DFT results

| compound | case | functional | remark | min. d(Ru–Ti), adsorbate Ru to surface Ti [Å] |
|---|---|---|---|---|
| RuCp2 adsorbed on TiN(111), with a full layer of O in the places of the next N | coverage 1.08 per nm², intact | rev-vdW-DF2 | an idealized termination; a bond of the surface opens | 2.84 |